Computed values

reaction RuO(EtCp)* → RuO* + (EtCp)* on Ru(10-15) | r2SCAN+rVV10//rev-vdW-DF2 (remark: the same calculation in rev-vdW-DF2 missed its lab check; the barrier may be too low, as DFT didn't follow the whole path) | ETS − EIS, with the adsorbed reactant as initial state: 0.39 eV
the reaction SiH2OC(CH3)(CHC(CH3)(O))* → SiHOC(CH3)(CHC(CH3)(O))* + H* on Co/Si-terminated CoSi2(110) | r2SCAN+rVV10//rev-vdW-DF2 (remark: the same calculation in rev-vdW-DF2 missed its lab check) | ETS − EIS, with the adsorbed reactant as initial state: 0.14 eV